Calculated properties

monoclinic In₂AlSb₃ in Cm, monoclinic was studied in r2SCAN+SOC (remark: doubtful: it includes the strain energy of another functional's geometry), where its formation energy equals -0.24 eV/atom.

Within PET-MAD-S 1.6 (machine-learned potential), cubic Ba₂InTaO₆ (barium indium tantalate) in Fm3̄m, cubic is found to have a volume of 14.3 Å³/atom.

When CdS (wurtzite, P63mc) is measured, the thermal conductivity is 16 W/(m K) (298 K). Within PBEsol, zinc-blende cadmium(II) sulfide is found to have a mean lattice thermal conductivity at 300 K of 15.98 W/(m K) and a mean lattice thermal conductivity at 300 K with a single isotope of each element of 16.89 W/(m K).

BaSr3Ga4Si4 in P-6m2 was studied in PET-OMAD-S (machine-learned potential), where its shear modulus (Hill average) equals 39.55 GPa, its Young's modulus (Hill average) equals 93.87 GPa, its elastic constant C11 equals 120.0 GPa, its elastic constant C12 equals 32.39 GPa, its elastic constant C13 equals 21.51 GPa and its elastic constant C33 equals 73.79 GPa.

Within BLYP, tetragonal Ba₂MgS₂Cl₂ in I4/mmm, tetragonal is found to have a volume of 29.8 Å³/atom.

tetragonal Cu₂GaBSe₄ in I4̄, tetragonal was studied in PET-OMAD-S (machine-learned potential), where its formation energy equals -0.29 eV/atom.

orthorhombic YAgS₂ in P2₁2₁2₁, orthorhombic was studied in HSE06, where its calculated smallest direct gap equals 2.563 eV.

Mg3ZnSTe3 in Pmm2 was studied in PBEsol, where its mean electron effective mass equals 0.18 m_e.

HfZrGe2O8 in Cm (at 5 GPa) was studied in SevenNet-l3i5 (machine-learned potential), where its volume equals 12.3 Å³/atom.

delafossite LaCuO₂ in R3̄m, rhombohedral ((0001) biaxial strain, ε = +1.2%) was studied in rev-vdW-DF2, where its calculated band gap equals 2.50 eV.

tetragonal Na₂CdSnTe₄ in I4̄, tetragonal was studied in HSE06, where its calculated band gap equals 1.96 eV.

Within PET-MAD-S 1.6 (machine-learned potential), tetragonal ZrTi₃Au₄ in P4mm, tetragonal is found to have a volume of 17.7 Å³/atom.

Within HSE06, K3NaMoWO8 in P3m1 (remark: doubtful: it includes the strain energy of another functional's geometry) is found to have an energy of mixing from K3NaMo2O8 and K3NaW2O8 in the P-3m1 structure of 0.079 meV/atom.

Within r²SCAN, trigonal InAlN₂ in P3m1, trigonal (uniaxial [0001] strain of +0.75%) is found to have a mean transverse strain of -0.198 %.

Within HSE06, orthorhombic TiNb₂MoN₄ in Pmm2, orthorhombic is found to have a density of states within about 0.2 eV of the Fermi level of 0.107 states/eV per atom.

tetragonal GeSi₃ in P4̄m2, tetragonal ((001) biaxial strain, ε = -0.75%) was studied in GFN1-xTB (tight binding), where its energy relative to the unstrained cell equals 1.006 meV/atom and its mean in-plane stress, positive in tension equals -0.960 GPa.

Within PET-MAD-S 1.6 (machine-learned potential), Ag2Rh5 in I4/mmm is found to have an elastic constant C44 of 92.91 GPa, a Poisson's ratio (Hill average) of 0.287, a longitudinal speed of sound in a polycrystal of 4.988 km/s, a transverse speed of sound in a polycrystal of 2.728 km/s and an elastic Debye temperature of 369.8 K.

Y2PdSi in Amm2 was studied in HSE06, where its calculated band gap equals 0.00 eV.

orthorhombic V₂Fe in Fddd, orthorhombic was studied in PBEsol (remark: without LO-TO splitting), where its highest zone-center phonon frequency equals 335 cm-1.

monoclinic Ag₂Ga₂S₃Te in C2, monoclinic ((010) biaxial strain, ε = -1.5%) was studied in PBEsol, where its lowest optical phonon at the zone centre (negative if imaginary) equals 22.15 cm⁻¹.

L11 PtCu in R3̄m, rhombohedral ((112̄0) biaxial strain, ε = +4.5%) was studied in optB88-vdW, where its volume equals 15.1 Å³/atom.

cubic SrMg₃Ge₂ in Pn3̄m, cubic was studied in PBEsol, where its shear modulus (Hill average) equals 16.29 GPa, its Young's modulus (Hill average) equals 43.12 GPa, its highest zone-centre vibration of the computed cell equals 245.1 cm⁻¹, its energy of mixing from Mg2Ge and Sr2Ge in the Fm-3m structure equals 146.1 meV/atom, its Poisson's ratio (Hill average) equals 0.324 and its longitudinal speed of sound in a polycrystal equals 4.375 km/s.

tetragonal CrRh₂Sn in I4/mmm, tetragonal was studied in TM, where its density of states within about 0.4 eV of the Fermi level equals 0.520 states/eV per atom and its largest spin moment on one atom equals 2.846 μB.

trigonal CsIrS₂ in P3̄m1, trigonal was studied in r2SCAN+D3(BJ)-ATM, where its volume equals 22.5 Å³/atom.